Calculated properties

GGA-PBEsol gives the neutral Ti vacancy in W6Ti (R-3m) (28-atom simulation cell) a mean density of states in a window of roughly ±0.4 eV centred on E_F of 0.564 states/eV per atom.
r²SCAN gives InBaP (P4/nmm) a mean density of states in a window of roughly ±0.4 eV centred on E_F of 0.251 states/eV per atom, an elastic stiffness c11 of 57.84 GPa, an elastic stiffness c12 of 25.71 GPa, an elastic stiffness c13 of 9.34 GPa, an elastic stiffness c33 of 88.07 GPa and an elastic stiffness c44 of -0.01 GPa.
GGA-PBEsol gives Ag2KSbSe4 (I-42m) a mean density of states in a window of roughly ±0.4 eV centred on E_F of 0.118 states/eV per atom.
r²SCAN predicts that substitutional B on the O site (site 1 of 2) in Ni4SrO8 (R-3m) (1 of 16 replaced) has a mean density of states in a window of roughly ±0.4 eV centred on E_F of 0.286 states/eV per atom, a near-E_F spin polarization of 88.23 %, a total magnetization of the cell of 9 μ_B and a maximum atom-resolved spin moment of 1.395 μ_B.
r²SCAN gives substitutional Cd on the Pd site (next to 3 Ni and 9 Pd) in NiPd5 (R32) (1 of 20 replaced) a mean density of states in a window of roughly ±0.4 eV centred on E_F of 1.133 states/eV per atom, a near-E_F spin polarization of -38.02 %, a total magnetization of the cell of 8.955 μ_B and a maximum atom-resolved spin moment of 1.234 μ_B.
optPBE-vdW predicts that rhombohedral barium bismuthate (R-3) has a mean density of states in a window of roughly ±0.4 eV centred on E_F of 0.070 states/eV per atom.
r²SCAN gives SnGa2Sc5 (Fmmm) a mean density of states in a window of roughly ±0.4 eV centred on E_F of 0.941 states/eV per atom.
LDA predicts that neutral interstitial Sn in L12 lanthanum tristannide (Pm-3m) (32-atom simulation cell) has a mean density of states in a window of roughly ±0.4 eV centred on E_F of 0.478 states/eV per atom.